Q: What does rev-vdW-DF2 on r²SCAN+rVV10 geometries give for the reaction B-O + HF → B-F + H-O of one molecule with one B-O bond in B- and P-doped silica glass with B:P:Si = 3:2:14 (simulated as Si$_{28}$B$_6$P$_4$O$_{75}$) (at a single typical bond 1.35 Å long, where the attacked boron has 3 B–O bonds and the leaving oxygen has 1 O–B and 1 O–Si bonds 142° apart) (remark: not checked against measurements; the glass is a bond-switching model)?
A: The energy of the molecule beside the bond before it reacts (relative to the free gas and the empty glass) is -0.40 eV.

Task: estimate the HSE06 (relaxed in HSE06) result for N on O's site in amorphous InGaZnO4 (cooled at 270 K/ps) (at an O site originally bonded to Ga at 1.83 Å, Ga at 1.99 Å, In at 2.21 Å, In at 2.45 Å) (remark: a learned potential made the glass; not checked against measurements, and a related check on crystals missed; one site in one model; may include the glass's own relaxation).
Answer: effective correlation energy U -0.15 eV